| crystal | space group | functional | remark | Sr3N2–Sr3P2 mixing energy (C2/m endmembers as reference) [meV/atom] |
|---|---|---|---|---|
| Sr3PN | Cm | r²SCAN+D4 | doubtful: the cell and its end members may not have kept one structure | 99.51 |